compound; symmetry; theory; remark; density of states within about 0.2 eV of the Fermi level [states/eV per atom]
TaMoW2; Fm-3m; HSE06 hybrid DFT; doubtful; 0.292